DFT results

* Ga2BP3 (Imm2): DFT-r2SCAN min. optical phonon freq. at Γ (imag. as negative) 112.7 cm-1, directionally averaged lattice thermal conductivity κL at 300 K 48.83 W m⁻¹ K⁻¹, average κL at 300 K (isotopically pure) 51.84 W m⁻¹ K⁻¹
* Ca2NiPd (Immm, no. 71): r²SCAN-L near-Fermi-level density of states (DOS, window half-width ≈ 0.4 eV) 0.469 states/eV per atom
* ZrMoN (Pmn2_1, no. 31): PET-OMAD-S (machine-learned potential) VRH shear modulus G 119.9 GPa, Young's modulus E in the Hill approximation 303.2 GPa, Voigt-Reuss-Hill Poisson ratio ν_VRH 0.265, longitudinal wave speed cL in a polycrystal 6.729 km s⁻¹, shear sound speed (polycrystalline) 3.805 km s⁻¹, θD^el 529.8 K
* TiTaNbC3 (Imm2): DFT-HSE06 near-Fermi-level density of states (DOS, window half-width ≈ 0.4 eV) 0.246 states/eV per atom
* WC-type NbN (P-6m2, no. 187), under +3.6% shear between [11-20] and [0001]: DFT-PBEsol near-Fermi-level density of states (DOS, window half-width ≈ 0.2 eV) 0.130 states/eV per atom, strain energy per atom 10.07 meV per atom, shear stress τ 8.383 GPa
* Al5P4As (I-4m2, no. 119), 1 GPa: DFT-r2SCAN unit-cell parameter a 3.885 Å, c lattice constant 27.43 Å, density ρ 2.676 g cm⁻³, average nearest-neighbor distance ⟨dNN⟩ 2.373 Å, shortest center-to-vertex distance in the Al coordination polyhedron 2.367 Å, largest Al–ligand distance in the first coordination shell 2.423 Å
* Al2SbBi (I-42d, no. 122): mBEEF calculated Eg 1.06 eV
* Mg3Hf2TiIr3Ga3 (Imm2, no. 44): PBEsol+DMFT largest long-lived d-shell local moment in the paramagnetic state 0.000 μB, max. d-shell μ_inst 1.626 μB
* Zr6Zn2AlIn3 (I4mm, no. 107): DFT-PBEsol second-order elastic constant C33 158.8 GPa, second-order elastic constant C44 82.25 GPa, Voigt-Reuss-Hill Poisson ratio ν_VRH 0.290, longitudinal wave speed cL in a polycrystal 4.896 km s⁻¹, shear sound speed (polycrystalline) 2.662 km s⁻¹, θD^el 327.5 K
* LiAgGa2Te4 (I-4): DFT-HSE06 min. optical phonon freq. at Γ (imag. as negative) 40.70 cm-1
* montroydite (HgO) (Pnma, no. 62): HISS calculated Eg 3.24 eV [expt.: band gap = 2.15 eV (300 K)]
* Ti2Te (P6_3/mmc, no. 194), in the unit cell of Pt2Te: HISS calculated Eg 0.00 eV
* NbAs2 (C2/m, no. 12), -1.5% isotropic strain within the (100) plane: HISS+SOC strain energy per atom 7.368 meV per atom, mean in-plane normal stress in the tension-positive convention -4.683 GPa
* Co2NiAl3 (C2/m, no. 12): BEEF-vdW calculated Eg 0.00 eV
* RbAgO2 (Pmmm, no. 47): SevenNet-l3i5+D3(BJ) (machine-learned potential) E_f -0.67 eV per atom
* Zn5S4Te (R3m): SevenNet-0+D3(BJ) (machine-learned potential) VRH shear modulus G 20.31 GPa, Young's modulus E in the Hill approximation 55.44 GPa, second-order elastic constant C11 98.76 GPa, second-order elastic constant C12 56.69 GPa, second-order elastic constant C13 47.05 GPa, second-order elastic constant C33 116.1 GPa